[DFT-PBE] Ge1 N4 O2 Si3 (space group P1): average distance d_avg from Ge to the 4 nearest atoms = 1.826 Å
[DFT (LDA)] S2 Se1 Te1 Zn4 (space group Pm): effective mass of electrons = 0.13 m0
[PET-OMat-S (machine-learned potential)] (10-10) Mg1 N2 Si1 surface (space group R-3m), t_film = 6.5 Å: surface formation energy = 2.96 J/m^2
[DFT-PBEsol] (11-20) 15R-ZnS surface (space group R3m), t_film = 3.8 Å: surface formation energy = 0.41 J/m^2
[DFT (r2SCAN)] rutile CrO2 (space group P42/mnm), Sc substituting for Cr, 1 in 8: a-axis lattice constant = 4.467 Å, length of lattice vector c = 2.939 Å, mean distance between the dopant and its 6 nearest neighbours = 2.048 Å, per-atom volume change ΔV/V_0 = 2.962 %
[MACE-MPA-0 (machine-learned potential)] (11-20) C4 Si3 V1 surface (space group P3m1), t_film = 7.8 Å: surface formation energy = 2.32 J/m^2
[DFT-PBE] Ag1 Ti2 (space group I4/mmm): V/N = 17.3 Å³/atom
[PBE+D3(BJ)] BaSnF4 (space group P4/nmm), sheet, 1 layer: average distance from each atom to its closest neighbor = 2.344 Å, thickness excluding van der Waals radii = 8.332 Å, a-axis lattice constant = 4.392 Å
[DFT-PBE] hcp Pb (space group P63/mmc), (0001) surface, 5.8 Å film: surface formation energy = 0.20 J/m^2; vs experiment: Pb (Fm-3m): mean surface energy = 0.56 J/m² (generally measured just below the melting point)
[DFT (LDA)] Hf1 N6 Ta3 Ti2 (space group Pmm2) (remark: doubtful: it includes the strain energy of another functional's geometry): formation energy from the elements = -1.74 eV atom⁻¹
[PBE0@PBE] Hf3 S9 Se1 Zr2 (space group Cm), sheet, number of layers: 1: conduction band minimum below the vacuum level = 4.39 eV
[rSCAN] Hf1 O8 Si3 (space group P2/m), N(O) center (site 2 of 4), dopant: N, 6.25%: computed max. energy gap near E_F = 0.904 eV, computed energy of the lowest unoccupied state relative to the highest occupied state = 0.338 eV
[DFT-PBEsol] GaAlN2 (space group P3m1), C substituting for N (next to 3 Al and 1 Ga), 1 in 18: net spin magnetization integrated over the cell = 0.999 μ_B, maximum local spin moment = 0.228 μ_B
[HSE06@PBE] Ge3SiO8 (space group Immm), neutral Si-on-Ge antisite (site 2 of 2), 36-atom cell: computed max. energy gap near E_F = 3.770 eV, computed energy of the lowest unoccupied state relative to the highest occupied state = 3.770 eV
[DFT-PBEsol] (11-20) Ga2 N1 P1 surface (space group R3m), t_film = 3.5 Å: surface formation energy = 0.47 J/m^2
[rev-vdW-DF2] 1T-TiS2, Ta(Ti) center, substituted fraction x = 1/9: substitution energy = 0.63 eV